DFT results

Al<sub>4</sub>InP<sub>4</sub>As [#44], neutral V<sub>Al</sub> defect (site 2 of 4), 30-atom cell by HISS (remark: doubtful: the moment doesn't fit the electron count, so bands are partly filled on this k-mesh) -> computed largest spacing between adjacent energy levels near the Fermi level 0.770 eV, computed energy gap between occupied and unoccupied states 0.000 eV, M<sub>tot</sub> per cell 2 μB, maximum atom-resolved spin moment 0.444 μB
Pd<sub>2</sub>Ca<sub>3</sub>BaO<sub>6</sub> [#5] by DFT-PBEsol -> E<sub>form</sub> -2.15 eV per atom
AlPt<sub>3</sub>Ca<sub>2</sub>Si<sub>4</sub> [#21], Pd<sub>Pt</sub> defect (4-fold site), 1 in 9 by DFT-r2SCAN -> D(E) averaged from about 0.4 eV below to about 0.4 eV above E<sub>F</sub> 0.329 states/eV per atom
Ni<sub>2</sub>PtCo<sub>2</sub> [#139], (110) slab, 7.3 Å film by HSE03 -> computed E<sub>g</sub> 0.00 eV
NiPS [Pca21], (110) surface, 7.7 Å film by BEEF-vdW (remark: doubtful: it includes the strain energy of another functional's geometry) -> E<sub>surf</sub> 0.77 J m-2
Al<sub>4</sub>NiPt<sub>2</sub> [#166] by DFT (LDA) (remark: doubtful: it includes the strain energy of another functional's geometry) -> E<sub>form</sub> -0.91 eV per atom
CaSrNF [#160] by DFT-HSE06 -> computed E<sub>g</sub> 2.88 eV
Zr5NiSb3 [P63/mcm], Sc substituting for Zr (8-fold site), 1 in 20 by DFT-r2SCAN -> D(E) averaged from about 0.4 eV below to about 0.4 eV above E<sub>F</sub> 0.631 states/eV per atom
HgGeSb<sub>2</sub> [#122], Al<sub>Ge</sub> defect, 1 in 10 by DFT-PBEsol -> D(E) averaged from about 0.4 eV below to about 0.4 eV above E<sub>F</sub> 0.241 states/eV per atom
HgCd<sub>2</sub>Mg<sub>2</sub>Te<sub>5</sub> [#5], neutral V<sub>Te</sub> defect (next to 2 Cd and 2 Mg), 30-atom cell by DFT-PBEsol -> computed largest spacing between adjacent energy levels near the Fermi level 1.314 eV, computed energy gap between occupied and unoccupied states 1.314 eV
GaLaCaS<sub>4</sub> [#11] by DFT-r2SCAN -> m<sub>e</sub>* 0.56 m_0
Sb2Se2Te [R3m], Cl substituting for Se (6-fold site), 1 in 14 by MS-B86bl -> computed largest spacing between adjacent energy levels near the Fermi level 0.471 eV, computed energy gap between occupied and unoccupied states 0.000 eV
Mg<sub>2</sub>V<sub>2</sub>O<sub>7</sub> (magnesium pyrovanadate) [#12], (110) slab, 5.0 Å film by HISS -> computed lowest direct bandgap 5.326 eV
Ga<sub>2</sub>MgSe<sub>2</sub>Te<sub>2</sub> [#5], In<sub>Mg</sub> defect, 1 in 5 by DFT (LDA) -> computed largest spacing between adjacent energy levels near the Fermi level 0.958 eV, computed energy gap between occupied and unoccupied states 0.000 eV
Nb<sub>3</sub>Ti<sub>4</sub> [#11], neutral Ti<sub>Nb</sub> defect (site 2 of 3), 28-atom cell by DFT-r2SCAN -> D(E) averaged from about 0.4 eV below to about 0.4 eV above E<sub>F</sub> 1.466 states/eV per atom
Pt4PdNi5 [P4/mmm] by DFT-PBEsol -> magnetic moment 0.52 μB/atom